Calculated properties

We ran HSE06 (relaxed in HSE06) on a single N2 molecule in an interstitial position in amorphous 1:5 Ga-Zn oxide (remark: a learned potential made the glass; not checked against measurements; a lower hop is often missed; one hop doesn't show how mobile it is) and found that its standard deviation over sites beside voids of the lowest single-hop barrier (charge 0, N2 moves to another place) is 0.54 eV.